## wurtzite AlN with Mg on 8.33% of the cation sites and Ti on 8.33% of the cation sites, (0001) film at -3% biaxial strain, one quasi-random Al40Mg4Ti4N48 cell
r2SCAN results
remark: not checked against measurements
low-frequency dielectric constant for E ⊥ c, clamped cell: 8.18
ε33^S (static): 10.07